Compound  Symmetry  System  Method  Average DOS within approximately ±0.2 eV of the Fermi level [states/eV per atom]
NbMoS<sub>4</sub>  P-6m2  -  r2SCAN+rVV10  0.410
TaWSSe<sub>3</sub>  P3m1  -4.5% uniaxial strain along [11-20]  DFT (r2SCAN)  0.456